Within DFT-LDA, the (100) surface of RbCuO2 (Cmcm, no. 63) (9.7 Å thick layer) is found to have a calculated energy gap of 0.51 eV.
Within BEEF-vdW, Au4Ag2CdSn2 (Cm, no. 8) is found to have a calculated energy gap of 0.00 eV.
The (10-10) surface of Rh2NiIn3 (P-3m1, no. 164) (3.9 Å thick layer) was studied in GGA-PBEsol, where its calculated energy gap equals 0.00 eV.
Within HISS, the (001) surface of Cs2PaF7 (C2/c, no. 15) (3.5 Å thick layer) is found to have a calculated energy gap of 7.82 eV.
The (11-20) surface of MgLaNi2Ga2 (P-3m1, no. 164) (4.2 Å thick layer) was studied in HSE12s, where its calculated energy gap equals 0.00 eV.
Within r²SCAN, the (101) surface of TiNiSi2 (P4/nmm, no. 129) (9.8 Å thick layer) is found to have a calculated energy gap of 0.00 eV.
Within sX-LDA, the (11-20) surface of BaSrBiAt (R3m, no. 160) (5.0 Å thick layer) is found to have a calculated energy gap of 1.12 eV.
SrGaAlSe4 (P4/nbm, no. 125) was studied in GGA-PBEsol, where its calculated energy gap equals 1.67 eV.
The (100) surface of HfPtPd2 (I4/mmm) (4.0 Å film) was studied in BEEF-vdW, where its calculated energy gap equals 0.00 eV.
The (11-20) surface of BaMnPtO6 (P312) (7.7 Å film) was studied in HISS (remark: doubtful: the run may have ended in a false, metastable or unconverged electronic or spin state), where its calculated energy gap equals 0.41 eV.
Within HSE, Cd4BeSTe4 (Cm, no. 8) is found to have a calculated energy gap of 1.33 eV.
Within HSE03, MoCo2Cu (I4/mmm, no. 139) is found to have a calculated energy gap of 0.00 eV.